| formula | system | functional | remark | infrared (IR) absorption intensity lost per simulation cell, as for one line of the same height [km/mol] |
|---|---|---|---|---|
| low-cristobalite SiO₂(101) (single-silanol coverage: 4.9 nm⁻²) | loss peak (mostly the O-H stretch of weakly hydrogen-bonded OH bonded to Si; the higher in wavenumber of 2 such) in the infrared difference spectrum (after less before, reacting groups only, field normal to the surface, 20 cm-1 line width) of the step O-H* + Mo(NtBu)2(NMe2)2 → O-Mo(NtBu)2(NMe2)* + HNMe2, cell area 1.6 nm² | r2SCAN+rVV10 | not checked against measurements; the product may have lower forms | 2.4 |
| β-phase Si₃N₄ (0001) surface with areal densities of 6.0 NH₂/nm² and 6.0 NH/nm² | loss peak (mostly the wag of NH2 bonded to two Si) in the infrared difference spectrum (after less before, reacting groups only, field normal to the surface, 20 cm-1 line width) of the step N-MoF5* + NH3 → N-MoF4(NH2)* + HF (earlier: MoF6 binds at N-H and loses F as HF; one surface proton had also moved), cell area 1.5 nm² | r2SCAN+rVV10 | not checked against measurements; the product may have lower forms | 20 |
| a-InGaZnO₄ (6.9 OH/nm²) | loss peak (mostly the O-H stretch of OH bonded to Ga) in the infrared difference spectrum (after less before, reacting groups only, field normal to the surface, 20 cm-1 line width) of the step O-H* + MoO2Cl2 → O-MoO2Cl* + HCl, cell area 1.2 nm² | r2SCAN+rVV10 | not checked against measurements; one small patch, and a learned potential made the glass; the product may have lower forms | 7.9 |
| clean Rh(111) | loss peak (mostly the symmetric B-F stretch of F bonded to B) in the infrared difference spectrum (after less before, reacting groups only, field normal to the surface, 20 cm-1 line width) of the step F* + BF2* → BF3 (earlier: BF3 dissociates at its bond to F), cell area 1.0 nm² | r2SCAN+rVV10 | not checked against measurements; the product may have lower forms | 130 |
| H₂S/zb-ZnS(110) (one molecule per top-layer Zn, 1/3 dissociated into SH and H) | loss peak (mostly the S-H stretch of hydrogen-bonded SH2 bonded to Zn) in the infrared difference spectrum (after less before, reacting groups only, field normal to the surface, 20 cm-1 line width) of the step S-H* + HfCl4 → S-HfCl3* + HCl, cell area 1.2 nm² | r2SCAN+rVV10 | not checked against measurements; the product may have lower forms | 37 |